According to HSE03, the neutral Te vacancy (V_Te) in a sheet of ordered NiTe0.5Se1.5 (36 atoms/cell) has an average DOS within approximately ±0.4 eV of the Fermi level of 0.251 states/eV per atom.

At the r²SCAN level, an Ag-on-Sc substitution (Ag_Sc) in CSc2 (P-3m1) (Ag doping level: 5.56%) shows an average DOS within approximately ±0.4 eV of the Fermi level of 0.636 states/eV per atom.